First-principles data

crystal & system & functional & remark & Φ (with adsorbate) [eV] \\
\hline
bare cubic TaN(100), distorted & reacted InCl3 (split into Cl2In (on Ta) and Cl (on Ta)), coverage 0.65 per nm² & r²SCAN on r²SCAN+rVV10 geometries & the thin slab distorts; the surface is metastable, as it has a lower form; other products may be lower & 3.93 \\
bare Co(0001) & intact adsorbed PH3, coverage 1.19 per nm² & r²SCAN on r²SCAN+rVV10 geometries & at best metastable, as a reacted form is lower & 4.36 \\